Simulation summary

Crystal	Symmetry	Functional	Remark	Ni₄GeSi₃–Co₄GeSi₃ mixing energy (Pm endmembers as reference) [meV/atom]
NiCo₃GeSi₃	Pm, #6	DFT (LDA)	doubtful: the cell and its end members may not have kept one structure	-12.37